Simulation summary

formula; case; theory; remark; result
porous carbon-doped oxide (SiCOH) with a methyl-to-silicon ratio of 2:3 (Si₂₇C₁₈O₄₅H₅₄ supercell); one H2 molecule, at one cell's lowest site, centred 3.03 Å from the nearest atom of the undisturbed glass, closest contact H to O 2.82 Å; rev-vdW-DF2 on r2SCAN+rVV10 geometries; "not checked against measurements; the glass is a bond-switching model"; solution energy (from the free gas, negative if bound) -0.08 eV
Al(CH₃CH(CH₂)CH₃)3I(ads) on aluminum-terminated γ-TiAl(110); -; rev-vdW-DF2; this method missed its lab check; formation energy (against Al(s), CH4(g), HI(g) and H2(g)) 5.20 eV
amorphous InGaZnO4; "O atom (bonded to 2 In and 1 Ga; 2.99 Å from the defect) at interstitial H (charge -1; as H on metal; nearest metals Zn at 1.7 Å, In at 1.9 Å, Zn at 2.7 Å, In at 2.9 Å and Ga at 3.3 Å)"; r²SCAN; "not checked against measurements; a learned potential made the glass; usually not the lowest form at this charge; includes a lasting rearrangement of the glass; without the cell's charged background, about 0.2 eV higher per unit of positive charge; with the core hole its sign may differ"; "initial-state O 1s binding-energy shift (relative to its element's mean in the defect-free film) -0.43 eV; initial-state O 1s binding-energy shift (relative to the same atom without the defect) -0.05 eV"
gas-phase oxygen transfer Ir(EtCp) + N2O → IrO(EtCp) + N2; -; ωB97M-V//ωB97X-D3(BJ); "this method missed its lab check on activation energies; strong spin-orbit coupling is left out"; activation enthalpy at 298 K (from separated reactants, triplet path) -130.3 kJ/mol